{"formula": "clean Ni(111)", "case": "ordered monolayer of the alkyne C10H18 (R-C≡CH → RCC* + ½ H2, R = octyl), grafting density 4.81 molecules/nm², 1 per simulation cell", "xc": "BEEF-vdW on rev-vdW-DF2 geometries", "remark": "not checked against measurements; uncertain by about 0.2 μB", "change in spin moment of the ferromagnetic slab upon adsorption [μB per molecule]": -1.1}